Calculated properties

Calculations on Cr-site vanadium in GaCr4 [#87] (doped with 12.5% vanadium) with PBEsol (remark: doubtful: the average over energy may be far from the value at the Fermi level itself, and can even change the other way) yield a mean density of states in a window of roughly ±0.4 eV centred on E_F of 0.753 states/eV per atom. With r2SCAN, we obtain for the (110) surface of Fe3Ge [Fm-3m] (4.0 Å film) a magnetization M of 2.2 μB per atom.